Computed values

Task: estimate the DFT (r2SCAN) result for Sr2Ir3PtSn4 (P-4m2).
Answer: states at the Fermi level 0.67 per eV per atom

Task: estimate the r2SCAN+rVV10 result for Sb1 Se3 Sn4 (I4/mmm).
Answer: states at the Fermi level 0.31 per eV per atom

Task: estimate the DFT (r2SCAN) result for BaPd3Sn (Imma).
Answer: states at the Fermi level 0.43 per eV per atom

Task: estimate the DFT (r2SCAN) result for Fe1 Ge1 Mn2 N1 (P4/mmm).
Answer: states at the Fermi level 0.34 per eV per atom

Q: What does DFT (r2SCAN) give for Ag1 Sr3 Zn3 (C2/m)?
A: The states at the Fermi level is 0.72 per eV per atom.

Q: What does DFT (r2SCAN) give for Al1 Ca1 (Cmcm)?
A: The states at the Fermi level is 0.61 per eV per atom.

Task: estimate the DFT (r2SCAN) result for RhSn4 (P3121).
Answer: states at the Fermi level 0.35 per eV per atom

Task: estimate the r2SCAN+rVV10 result for Ag4 As1 Sb3 Sr2 (P-4m2).
Answer: states at the Fermi level 0.30 per eV per atom

Q: What does DFT (r2SCAN) give for Au4 Ca1 Ge1 (Pmma)?
A: The states at the Fermi level is 0.34 per eV per atom.

Q: What does DFT (r2SCAN) give for Ca1 Si2 Zn1 (Cmcm)?
A: The states at the Fermi level is 0.26 per eV per atom.

Q: What does DFT (r2SCAN) give for Ru1 Sr1 Y3 (P6<sub>3</sub>/mmc)?
A: The states at the Fermi level is 0.63 per eV per atom.

Task: estimate the r2SCAN+rVV10 result for AgNb2Te4 (Pm).
Answer: states at the Fermi level 0.43 per eV per atom

Task: estimate the r2SCAN+rVV10 result for Ba3 Zn1 (Cmcm).
Answer: states at the Fermi level 0.77 per eV per atom

Task: estimate the DFT (r2SCAN) result for SrPd2SiAs (I4mm).
Answer: states at the Fermi level 0.42 per eV per atom

Q: What does DFT (r2SCAN) give for Ag3 Cu2 Pd2 (Cmmm)?
A: The states at the Fermi level is 0.30 per eV per atom.

Task: estimate the r2SCAN+rVV10 result for ordered AgTe<sub>0.5</sub>Se<sub>1.5</sub> (Cc).
Answer: states at the Fermi level 0.059 per eV per atom

Q: What does DFT (r2SCAN) give for Ir1 Ni1 Ti1 Zn1 (I-4m2)?
A: The states at the Fermi level is 0.34 per eV per atom.

Q: What does r2SCAN+rVV10 give for Ag4 Br6 Na1 (Amm2)?
A: The states at the Fermi level is 0.43 per eV per atom.

Q: What does r2SCAN+rVV10 give for As1 Ge1 P1 Sn1 (P3m1)?
A: The states at the Fermi level is 0.028 per eV per atom.

Task: estimate the DFT (r2SCAN) result for Ag1 La2 Pt1 Zn1 (P2<sub>1</sub>/m).
Answer: states at the Fermi level 0.75 per eV per atom

Task: estimate the DFT (r2SCAN) result for Al4 Pd3 Si1 Sr2 (P-4m2).
Answer: states at the Fermi level 0.51 per eV per atom

Task: estimate the DFT (r2SCAN) result for Ga2 Pd2 Pt3 (C2/m).
Answer: states at the Fermi level 0.45 per eV per atom

Q: What does DFT (r2SCAN) give for Ca2 Ga3 Pt1 Zn4 (P-4m2)?
A: The states at the Fermi level is 0.42 per eV per atom.

Task: estimate the DFT (r2SCAN) result for Ga3 Ir2 Ni1 (P4/mmm).
Answer: states at the Fermi level 0.31 per eV per atom

Q: What does r2SCAN+rVV10 give for Cs3 Te22 (I4/m)?
A: The states at the Fermi level is 0.25 per eV per atom.

Q: What does DFT (r2SCAN) give for Ir1 Ni2 Zn3 Zr3 (P-62m)?
A: The states at the Fermi level is 0.64 per eV per atom.

Q: What does DFT (r2SCAN) give for Y4ScMg (P4/mmm)?
A: The states at the Fermi level is 0.98 per eV per atom.

Task: estimate the DFT (r2SCAN) result for Hf1 Mg2 N6 Ta3 (C2/m).
Answer: states at the Fermi level 0.25 per eV per atom

Q: What does DFT (r2SCAN) give for D019 WIr<sub>3</sub>?
A: The states at the Fermi level is 0.50 per eV per atom.

Task: estimate the DFT (r2SCAN) result for Ag1 Bi2 Ni1 (P-3m1).
Answer: states at the Fermi level 0.36 per eV per atom

Task: estimate the DFT (r2SCAN) result for SrIrAl11 (C2/m).
Answer: states at the Fermi level 0.35 per eV per atom

Task: estimate the DFT (r2SCAN) result for Al1 Mo1 Zr1 (Amm2).
Answer: states at the Fermi level 0.85 per eV per atom